Simulation summary

At the r2SCAN+rVV10 level, Ta₂VTe₂Se₄ (P3m1, trigonal) shows a magnetisation of 0.14 T and a spin polarisation at Fermi level of -51 %. At the r2SCAN+U level, Ni₃Mn₂Cr(PO₄)₆ (P1, triclinic) shows a magnetisation of 0.39 T and a spin polarisation at Fermi level of 100 %. According to r2SCAN+U, Ba₂LaWO₆ (P2₁/c, monoclinic) has a magnetisation of 0.073 T. According to r2SCAN+U, Tl₂NiVF₆ (Fm3̄m, cubic) has a magnetisation of 0.41 T. At the r²SCAN level, FeNiPt₄Ga₂ (P4/mmm, tetragonal) shows a magnetisation of 0.27 T and a spin polarisation at Fermi level of 35 %. At the r²SCAN level, Ta₃Fe₃N (Fd3̄m, cubic) shows a magnetisation of 0.88 T and a spin polarisation at Fermi level of 94 %. At the r2SCAN+rVV10 level, Tl₄NpSe₄ (C2/m, monoclinic) shows a magnetisation of 0.13 T. At the r²SCAN level, Ba₆RhPd₂Ag (R3, rhombohedral) shows a magnetisation of 0.013 T and a spin polarisation at Fermi level of -32 %. According to r²SCAN, MnNi₉Ge₂ (P4/mmm, tetragonal) has a magnetisation of 0.61 T and a spin polarisation at Fermi level of -48 %. At the r2SCAN+rVV10 level, CsBiCuBr₆ (P1, triclinic) shows a magnetisation of 0.039 T. At the r2SCAN+rVV10 level, Ta₃WSe₈ (Cm, monoclinic) shows a magnetisation of 0.041 T and a spin polarisation at Fermi level of 39 %. At the r²SCAN level, CoNi₃Rh (C2/c, monoclinic) shows a magnetisation of 1.03 T and a spin polarisation at Fermi level of -67 %. At the r2SCAN+rVV10 level, Rb₂AgAmBr₆ (C2/m, monoclinic) shows a magnetisation of 0.20 T. According to r2SCAN+rVV10, NaTlUSe₃ (P2₁/m, monoclinic) has a magnetisation of 0.14 T and a spin polarisation at Fermi level of 100 %. At the r²SCAN level, K3NaPu2O6 (C2/c) shows a magnetisation of 0.47 T. At the r²SCAN level, Fr2ReF7 (C2/c) shows a magnetisation of 0.12 T.